DFT results

NiPd7Al8 in Cm was studied in DFT-r2SCAN, where its V/N equals 15.0 Å³ per atom. Ru2SiGe in P3m1 was studied in DFT-PBEsol, where its V/N equals 13.0 Å³ per atom. Within MACE-MPA-0 (machine-learned potential), Cs2Rb2KCuAs2 in R-3m is found to have a V/N of 37.2 Å³ per atom. Within DFT-PBEsol, monoclinic PdPt3Si4 in Cc is found to have a V/N of 14.8 Å³ per atom. tetragonal Mn2IrRh2PtAl2 in P-4m2 (P-4m2-ordered, unlike-pair fraction 33%) was studied in r2SCAN+rVV10, where its V/N equals 13.7 Å³ per atom. Within PET-OMat-S (machine-learned potential), tetragonal In2AlSe4 in I-4 (under biaxial strain of +0.75% in the (001) plane) is found to have a V/N of 30.6 Å³ per atom. Within DFT-r2SCAN, orthorhombic V3Ni2GeSi4 in Amm2 is found to have a V/N of 12.5 Å³ per atom. monoclinic NaAgPbSe2 in P2/c was studied in DFT-r2SCAN, where its V/N equals 27.5 Å³ per atom.